Within r²SCAN, an O atom (bonded to 1 Ga and 2 Zn; 3.83 Å from the defect) at an O vacancy holding two H (charge +2; as one H on metal and a hydroxyl; the missing O was bonded to 3 Ga; nearest metals Ga at 1.6 Å, Ga at 2.1 Å, Ga at 2.7 Å, Ga at 2.9 Å and In at 3.4 Å) in amorphous InGaZnO4 (cooled at 3 K/ps) (remark: not checked against measurements; a learned potential made the glass; includes a lasting rearrangement of the glass; without the cell's charged background, about 0.2 eV higher per unit of positive charge; with the core hole its sign may differ) is found to have an O 1s binding energy shift in the initial-state approximation, relative to the O mean in the pristine film of -0.38 eV and a change in the atom's initial-state O 1s binding energy on introducing the defect of -0.09 eV. Within r²SCAN, an O atom (bonded to 2 In, 1 Ga and 1 Zn; to 2 In and 1 Zn without the defect; 3.57 Å from the defect) at interstitial H (charge +1; as a hydroxyl; nearest metals In at 2.6 Å, In at 2.8 Å, Ga at 2.8 Å, In at 2.9 Å and Ga at 3.1 Å) in non-crystalline In–Ga–Zn oxide with [In]:[Ga]:[Zn] = 2:1:1 (remark: not checked against measurements; a learned potential made the glass; without the cell's charged background, about 0.2 eV higher per unit of positive charge; with the core hole its sign may differ) is found to have an O 1s binding energy shift in the initial-state approximation, relative to the O mean in the pristine film of 0.04 eV and a change in the atom's initial-state O 1s binding energy on introducing the defect of 0.51 eV. An O atom (bonded to 1 In and 2 Ga; 2.91 Å from the defect) at an O vacancy (charge +2; the missing O was bonded to 1 In, 1 Ga and 2 Zn; nearest metals Zn at 2.3 Å, In at 2.7 Å, Zn at 2.7 Å, Ga at 2.9 Å and Ga at 3.3 Å) in non-crystalline In–Ga–Zn oxide with [In]:[Ga]:[Zn] = 3:1:2 was studied in r²SCAN (remark: not checked against measurements; a learned potential made the glass; without the cell's charged background, about 0.2 eV higher per unit of positive charge; with the core hole its sign may differ), where its O 1s binding energy shift in the initial-state approximation, relative to the O mean in the pristine film equals 0.26 eV and its change in the atom's initial-state O 1s binding energy on introducing the defect equals 0.16 eV. An O atom (bonded to 1 In and 2 Ga; 3.10 Å from the defect) at interstitial H (charge -1; as H on metal; nearest metals Ga at 1.7 Å, In at 1.9 Å, In at 3.0 Å, Ga at 3.0 Å and In at 3.2 Å) in non-crystalline In–Ga–Zn oxide with [In]:[Ga]:[Zn] = 2:1:2 was studied in r²SCAN (remark: not checked against measurements; a learned potential made the glass; usually not the lowest form at this charge; without the cell's charged background, about 0.2 eV higher per unit of positive charge; with the core hole its sign may differ), where its O 1s binding energy shift in the initial-state approximation, relative to the O mean in the pristine film equals -0.09 eV and its change in the atom's initial-state O 1s binding energy on introducing the defect equals 0.30 eV. Within r²SCAN, an O atom (neighbours Zn at 1.91 Å (which has 4 O), In at 2.14 Å (6 O), In at 2.18 Å (5 O), In at 2.25 Å (6 O)) in non-crystalline In–Ga–Zn oxide with [In]:[Ga]:[Zn] = 2:2:1 (undefected host, quenched structure no. 1) (remark: not checked against measurements; a learned potential made the glass) is found to have an O 1s binding energy shift in the initial-state approximation, relative to the O mean in the pristine film of -0.42 eV. Within r²SCAN, an O atom (bonded to 2 Ga and 1 Zn; 3.97 Å from the defect) at an O vacancy holding one H (charge -1; as H on metal; the missing O was bonded to 3 Ga and 1 Zn; nearest metals Ga at 2.0 Å, Ga at 2.2 Å, Ga at 2.4 Å, Zn at 2.4 Å and Ga at 3.0 Å) in amorphous In-Ga-Zn oxide (In:Ga:Zn = 1:3:2) (remark: not checked against measurements; a learned potential made the glass; it may ionize in a larger cell; metals trap two of the electrons, and in HSE06 such forms are almost never as stable as charge +1; includes a lasting rearrangement of the glass; without the cell's charged background, about 0.2 eV higher per unit of positive charge; with the core hole its sign may differ) is found to have an O 1s binding energy shift in the initial-state approximation, relative to the O mean in the pristine film of -0.13 eV and a change in the atom's initial-state O 1s binding energy on introducing the defect of -0.15 eV. An O atom (bonded to 3 Ga; 2.73 Å from the defect) at interstitial H (charge -1; as a hydroxyl; nearest metals In at 2.6 Å, Ga at 2.6 Å, In at 2.6 Å, Ga at 2.9 Å and Ga at 3.3 Å) in non-crystalline In–Ga–Zn oxide with [In]:[Ga]:[Zn] = 1:2:1 was studied in r²SCAN (remark: not checked against measurements; a learned potential made the glass; metals trap two of the electrons, and in HSE06 such forms are almost never as stable as charge +1; includes a lasting rearrangement of the glass; without the cell's charged background, about 0.2 eV higher per unit of positive charge; with the core hole its sign may differ), where its O 1s binding energy shift in the initial-state approximation, relative to the O mean in the pristine film equals 0.68 eV and its change in the atom's initial-state O 1s binding energy on introducing the defect equals -0.14 eV.